1. monoclinic C8H23Cl2N3V in #9: r2SCAN+rVV10 shifted to the HSE06 gap refractive index at long wavelengths 1.59, electronic permittivity 2.53, refractive index at 589 nm 1.61, birefringence at long wavelengths 0.112, birefringence at 589 nm 0.123, Abbe number 48
2. KSbSeS in C2: r2SCAN+rVV10 shifted to the HSE06 gap refractive index at long wavelengths 2.52, electronic permittivity 6.36, refractive index at 589 nm 2.90, birefringence at long wavelengths 0.591, birefringence at 589 nm 0.859, onset of direct absorption at 1 per μm 2.11 eV
3. triclinic C13H15NO4 in #2: r2SCAN+rVV10 shifted to the HSE06 gap refractive index at long wavelengths 1.74, electronic permittivity 3.02, refractive index at 589 nm 1.79, birefringence at long wavelengths 0.348, birefringence at 589 nm 0.409, Abbe number 18
4. monoclinic AgPb2BrCl4 in #12: r2SCAN shifted to the HSE06 gap with spin–orbit coupling refractive index at long wavelengths 2.26, electronic permittivity 5.12, refractive index at 589 nm 2.38, birefringence at long wavelengths 0.155, birefringence at 589 nm 0.185, Abbe number 14
5. orthorhombic LaCeF6 in #38: r2SCAN+U shifted to the HSE06 gap refractive index at long wavelengths 1.59, electronic permittivity 2.53, refractive index at 589 nm 1.60, birefringence at long wavelengths 0.012, birefringence at 589 nm 0.012, Abbe number 99
6. rhombohedral CsZn2InCl8 in #148: r2SCAN+rVV10 shifted to the HSE06 gap refractive index at long wavelengths 1.79, electronic permittivity 3.21, refractive index at 589 nm 1.82, birefringence at long wavelengths 0.004, birefringence at 589 nm 0.006, Abbe number 34
7. Li6MgH8 in Fm-3m: r2SCAN shifted to the HSE06 gap refractive index at long wavelengths 1.83, electronic permittivity 3.35, refractive index at 589 nm 1.89, Abbe number 20, onset of direct absorption at 1 per μm 4.73 eV, calculated onset above band gap 0.00 eV
8. triclinic Ti2O(PO4)2·2H2O in #2: r2SCAN shifted to the HSE06 gap refractive index at long wavelengths 1.79, electronic permittivity 3.20, refractive index at 589 nm 1.83, birefringence at long wavelengths 0.095, birefringence at 589 nm 0.111, Abbe number 25
9. Ag2SbBr5 in Cm: r2SCAN+rVV10 shifted to the HSE06 gap refractive index at long wavelengths 2.10, electronic permittivity 4.41, refractive index at 589 nm 2.20, birefringence at long wavelengths 0.123, birefringence at 589 nm 0.153, Abbe number 14
10. C12H7NO3 in P-1: r2SCAN+rVV10 shifted to the HSE06 gap refractive index at long wavelengths 1.98, electronic permittivity 3.91, refractive index at 589 nm 2.13, birefringence at long wavelengths 0.818, birefringence at 589 nm 1.092, onset of direct absorption at 1 per μm 2.96 eV
11. monoclinic CsTl2BS3 in #11: r2SCAN+rVV10 shifted to the HSE06 gap refractive index at long wavelengths 2.44, electronic permittivity 5.93, refractive index at 589 nm 2.65, birefringence at long wavelengths 0.320, birefringence at 589 nm 0.477, onset of direct absorption at 1 per μm 2.71 eV
12. monoclinic Cs3PmAc2Te6 in #12: r2SCAN+rVV10 shifted to the HSE06 gap refractive index at long wavelengths 2.36, electronic permittivity 5.57, refractive index at 589 nm 2.59, birefringence at long wavelengths 0.097, birefringence at 589 nm 0.167, onset of direct absorption at 1 per μm 2.76 eV
13. tetragonal Cs3PaF8 in #139: r2SCAN shifted to the HSE06 gap refractive index at long wavelengths 1.51, electronic permittivity 2.27, refractive index at 589 nm 1.52, birefringence at long wavelengths 0.001, birefringence at 589 nm 0.001, Abbe number 65
14. KErTe4 in P4/nbm: r2SCAN+rVV10 shifted to the HSE06 gap refractive index at long wavelengths 3.10, electronic permittivity 9.63, refractive index at 589 nm 4.38, birefringence at long wavelengths 0.981, birefringence at 589 nm 2.464, onset of direct absorption at 1 per μm 1.87 eV
15. tetragonal ordered AgIn0.5Al0.5Te2 in #82: r2SCAN+rVV10 shifted to the HSE06 gap refractive index at long wavelengths 2.85, electronic permittivity 8.15, refractive index at 589 nm 3.37, birefringence at long wavelengths 0.013, birefringence at 589 nm 0.011, onset of direct absorption at 1 per μm 1.63 eV
16. TiNb3O2Cl7 in C2/c: r2SCAN+U shifted to the HSE06 gap refractive index at long wavelengths 2.29, electronic permittivity 5.26, refractive index at 589 nm 2.45, birefringence at long wavelengths 0.085, birefringence at 589 nm 0.169, onset of direct absorption at 1 per μm 1.94 eV
17. monoclinic C8H12O2S in #4: r2SCAN+rVV10 shifted to the HSE06 gap refractive index at long wavelengths 1.66, electronic permittivity 2.75, refractive index at 589 nm 1.68, birefringence at long wavelengths 0.080, birefringence at 589 nm 0.091, Abbe number 47
18. C17H15N3 in P-1: r2SCAN+rVV10 shifted to the HSE06 gap refractive index at long wavelengths 1.89, electronic permittivity 3.58, refractive index at 589 nm 2.00, birefringence at long wavelengths 0.511, birefringence at 589 nm 0.626, Abbe number 8.7
19. orthorhombic InGa4Te7 in #31: r2SCAN+rVV10 shifted to the HSE06 gap refractive index at long wavelengths 3.44, electronic permittivity 11.8, refractive index at 589 nm 3.25, birefringence at long wavelengths 0.072, birefringence at 589 nm 0.178, onset of direct absorption at 1 per μm 0.57 eV
20. monoclinic Fr4CoO4 in #12: r2SCAN+U+rVV10 shifted to the HSE06 gap refractive index at long wavelengths 2.05, electronic permittivity 4.20, refractive index at 589 nm 2.17, birefringence at long wavelengths 0.289, birefringence at 589 nm 0.407, onset of direct absorption at 1 per μm 2.89 eV
21. trigonal FeZrI6 in #162: r2SCAN+U+rVV10 shifted to the HSE06 gap refractive index at long wavelengths 2.36, electronic permittivity 5.55, refractive index at 589 nm 2.60, birefringence at long wavelengths 0.158, birefringence at 589 nm 0.246, onset of direct absorption at 1 per μm 2.84 eV
22. triclinic C4H4Mn3O10P2 in #2: r2SCAN+U+rVV10 shifted to the HSE06 gap refractive index at long wavelengths 1.70, electronic permittivity 2.89, refractive index at 589 nm 1.72, birefringence at long wavelengths 0.075, birefringence at 589 nm 0.082, Abbe number 50
23. monoclinic RbIrO4 in #15: r2SCAN shifted to the HSE06 gap refractive index at long wavelengths 2.15, electronic permittivity 4.62, refractive index at 589 nm 2.30, birefringence at long wavelengths 0.433, birefringence at 589 nm 0.505, onset of direct absorption at 1 per μm 2.02 eV
24. monoclinic RbFeSe2 in #15: r2SCAN+rVV10 shifted to the HSE06 gap refractive index at long wavelengths 2.36, electronic permittivity 5.59, refractive index at 589 nm 2.73, birefringence at long wavelengths 0.256, birefringence at 589 nm 0.422, onset of direct absorption at 1 per μm 2.31 eV
25. triclinic In2CrF5 in #2: r2SCAN+U shifted to the HSE06 gap refractive index at long wavelengths 2.07, electronic permittivity 4.29, refractive index at 589 nm 2.24, birefringence at long wavelengths 0.244, birefringence at 589 nm 0.356, onset of direct absorption at 1 per μm 1.80 eV
26. triclinic V3O4F2 in #2: r2SCAN+U shifted to the HSE06 gap refractive index at long wavelengths 2.51, electronic permittivity 6.28, refractive index at 589 nm 3.18, birefringence at long wavelengths 0.584, birefringence at 589 nm 1.320, onset of direct absorption at 1 per μm 1.79 eV
27. CsRbGeSeS2 in C2/m: r2SCAN+rVV10 shifted to the HSE06 gap refractive index at long wavelengths 1.98, electronic permittivity 3.92, refractive index at 589 nm 2.05, birefringence at long wavelengths 0.143, birefringence at 589 nm 0.173, Abbe number 18
28. NaCa2BiCl8 in P2/m: r2SCAN+rVV10 shifted to the HSE06 gap refractive index at long wavelengths 1.82, electronic permittivity 3.32, refractive index at 589 nm 1.87, birefringence at long wavelengths 0.035, birefringence at 589 nm 0.036, Abbe number 25
29. monoclinic Sr3Fe2MoO9 in #12: r2SCAN+U shifted to the HSE06 gap refractive index at long wavelengths 2.29, electronic permittivity 5.25, refractive index at 589 nm 2.44, birefringence at long wavelengths 0.022, birefringence at 589 nm 0.038, onset of direct absorption at 1 per μm 2.81 eV
30. NZP-type RbZr2(PO4)3: r2SCAN shifted to the HSE06 gap refractive index at long wavelengths 1.66, electronic permittivity 2.76, refractive index at 589 nm 1.68, birefringence at long wavelengths 0.023, birefringence at 589 nm 0.024, Abbe number 49
31. monoclinic Rb3BaPu2O9 in #8: r2SCAN shifted to the HSE06 gap refractive index at long wavelengths 2.08, electronic permittivity 4.34, refractive index at 589 nm 2.20, birefringence at long wavelengths 0.063, birefringence at 589 nm 0.080, onset of direct absorption at 1 per μm 2.48 eV
32. NaMnVCl6 in P-31c: r2SCAN+U shifted to the HSE06 gap refractive index at long wavelengths 1.80, electronic permittivity 3.25, refractive index at 589 nm 1.86, birefringence at long wavelengths 0.045, birefringence at 589 nm 0.065, onset of direct absorption at 1 per μm 2.67 eV